{"compound": "gas-phase dissociative ionization e⁻ + SbH2(OtBu) → SbH2⁺ + OtBu + 2 e⁻", "method": "r²SCAN-D4//ωB97X-D3(BJ)", "remark": "not checked against measurements", "thermochemical threshold Eth(0 K) [eV]": 11.40}
{"compound": "gas-phase dissociative electron attachment e⁻ + Sb(SMe)3 → Sb(SMe)2⁻ + SMe", "method": "CCSD(T)//ωB97X-D3(BJ)", "remark": "not checked against measurements", "thermochemical threshold Eth(0 K) [eV]": 0.61}
{"compound": "THF⁺/MoCl5⁻ ion-pair formation from gas-phase MoCl5(thf) by electron impact, e⁻ + MoCl5(thf) → MoCl5⁻ + THF⁺ + e⁻", "system": "thf: tetrahydrofuran", "method": "ωB97M-V//ωB97X-D3(BJ)", "remark": "not checked against measurements", "thermochemical threshold Eth(0 K) [eV]": 5.72}
{"compound": "gas-phase dissociative ionization e⁻ + Hnacnac → CH3NHCCHC(CH3)NCH3 + CH3⁺ + 2 e⁻", "system": "parent molecule: N,N'-dimethyl-2,4-pentanediimine (enamine)", "method": "CCSD(T)//ωB97X-D3(BJ)", "thermochemical threshold Eth(0 K) [eV]": 14.08}
{"compound": "gas-phase dissociative electron attachment e⁻ + HfH(NMe2)2 → Hf(NMe2)2⁻ + H", "method": "B2GP-PLYP-D3(BJ)//ωB97X-D3(BJ)", "remark": "not checked against measurements", "thermochemical threshold Eth(0 K) [eV]": 2.96}
{"compound": "the gas-phase ion-pair formation e⁻ + CuCl(C2Me2) → CuCl⁻ + MeC≡CMe⁺ + e⁻", "system": "C2Me2: 2-butyne", "method": "CCSD(T)//ωB97X-D3(BJ)", "remark": "not checked against measurements", "thermochemical threshold Eth(0 K) [eV]": 10.14}
{"compound": "gas-phase dissociative electron attachment e⁻ + SnH3(hmds) → SnH2(hmds) + H⁻", "system": "hmds: bis(trimethylsilyl)amido", "method": "PBE0-D3(BJ)//ωB97X-D3(BJ)", "remark": "not checked against measurements", "thermochemical threshold Eth(0 K) [eV]": 2.42}
{"compound": "the gas-phase ion-pair formation e⁻ + La(OAc)3 → La(OAc)2⁺ + OAc⁻ + e⁻", "method": "PBE0-D3(BJ)//ωB97X-D3(BJ)", "remark": "not checked against measurements", "thermochemical threshold Eth(0 K) [eV]": 7.60}
{"compound": "gas-phase DEA reaction MoCl5(NiPr2) + e⁻ → MoCl4(NiPr2)⁻ + Cl", "method": "B2GP-PLYP-D3(BJ)//ωB97X-D3(BJ)", "remark": "not checked against measurements", "thermochemical threshold Eth(0 K) [eV]": -2.26}
{"compound": "the gas-phase ion-pair formation e⁻ + Sn(OH)(iPr-amd) → Sn(OH)⁻ + iPr-amd⁺ (rearranged) + e⁻", "system": "iPr-amd: N,N'-diisopropylacetamidinato", "method": "B2GP-PLYP-D3(BJ)//ωB97X-D3(BJ)", "remark": "not checked against measurements", "thermochemical threshold Eth(0 K) [eV]": 8.37}
{"compound": "gas-phase dissociative ionization e⁻ + Te(NHMe)(NEtMe) → Te(NHMe)⁺ + NEtMe + 2 e⁻", "method": "B2GP-PLYP-D3(BJ)//ωB97X-D3(BJ)", "remark": "not checked against measurements; a ground state's spin is unsure", "thermochemical threshold Eth(0 K) [eV]": 9.50}
{"compound": "the gas-phase dissociative electron attachment e⁻ + YH(OiPr)2 → Y(OiPr)2 + H⁻", "method": "PBE0-D3(BJ)//ωB97X-D3(BJ)", "remark": "not checked against measurements", "thermochemical threshold Eth(0 K) [eV]": 2.15}